HSE run on Ti3C2Si MAX phase, (10-10) biaxial strain, ε = +2% finished: density of states within about 0.4 eV of the Fermi level = 0.258 states/eV per atom, energy relative to the unstrained cell = 12.92 meV/atom, mean in-plane stress, positive in tension = 8.514 GPa
BEEF-vdW run on CoNi2Pd in P4/mmm, #123 finished: volume = 12 Å³/atom
GGA-PBEsol run on Pt2PdNi4 in R3m, no spin finished: density of states within about 0.4 eV of the Fermi level = 2.112 states/eV per atom, energy relative to the ferromagnetic start = 57.01 meV per Ni atom
AM05 run on CdSiF6 in R-3, #148 finished: mean electron effective mass = 0.61 m_e
r²SCAN run on In4GaB2P7 in Imm2, +1% biaxial strain in the (010) plane finished: longest distance from B to its first shell of neighbours = 2.228 Å, strain normal to the (010) plane = -0.534 %
HSE run on PtTi2Se2Te4 in P-6m2, #187 (remark: doubtful: it includes the strain energy of another functional's geometry) finished: formation energy = -0.5 eV/atom
r2SCAN+rVV10 run on C8H6BrN3O2 in P-1, #2, (001) biaxial strain, ε = +1.2% finished: hole mass (harmonic mean over directions) = 2.327 m_e, energy relative to the unstrained cell = 0.253 meV/atom, mean in-plane stress, positive in tension = 0.329 GPa
PET-OMat-S+D3(BJ) (machine-learned potential) run on Na2H11PO8 in Pmn21, +3% uniaxial strain along [100] finished: lowest optical phonon at the zone centre (negative if imaginary) = 71.45 cm⁻¹